When Ga vacancy near the interface of coherently strained In₀.₅Ga₀.₅As on InP(001) (2.3 Å from interface 1 on the In₀.₅Ga₀.₅As side, site with 4 As neighbors) is calculated with TASK (remark: one site in one model; one charge is only metastable; the defect moves or rebonds away from this site; not converged with the cell's size; the same calculation in HSE06 missed its lab check), the +3/+1 trap level above the In₀.₅Ga₀.₅As valence band edge is -0.35 eV, the +2/+1 trap level above the In₀.₅Ga₀.₅As valence band edge is -0.65 eV and the -1/-2 trap level above the In₀.₅Ga₀.₅As valence band edge is -0.25 eV.
We ran hybrid DFT (HSE06) on a Ga vacancy near the interface between Al₂O₃ and As-terminated In₀.₅Ga₀.₅As(001) (depth 2.4 Å in In₀.₅Ga₀.₅As from interface 2, the lower (001) In₀.₅Ga₀.₅As face, As-terminated, in contact with Al₂O₃, bonded to 4 As) (remark: one site in one model; one charge is only metastable; the defect moves or rebonds away from this site; not converged with the cell's size; this method missed its lab check) and found that its +1/-1 trap level above the In₀.₅Ga₀.₅As valence band edge is 0.82 eV, its distance below the In₀.₅Ga₀.₅As CBM of the Fermi level at which charge states +1 and -1 have equal formation energy is -0.30 eV, its defect level (+1/-1) above EV of a-Al₂O₃ is 4.40 eV, its depth of the (+1/-1) defect level below the conduction band edge of amorphous Al₂O₃ is 1.04 eV, its -1/-2 trap level above the In₀.₅Ga₀.₅As valence band edge is 1.48 eV and its distance below the In₀.₅Ga₀.₅As CBM of the Fermi level at which charge states -1 and -2 have equal formation energy is -0.96 eV.
When V_As near the In₀.₅Al₀.₅As/In₀.₅Ga₀.₅As(001) interface, with the In₀.₅Al₀.₅As pseudomorphic (at a depth of 6.6 Å in the In₀.₅Ga₀.₅As from interface 1, with 2 Ga + 2 In as nearest neighbors) is calculated with TASK (remark: one site in one model; a metastable level in HSE06; the same calculation in HSE06 missed its lab check), the +1/0 trap level above the In₀.₅Ga₀.₅As valence band edge is 0.69 eV.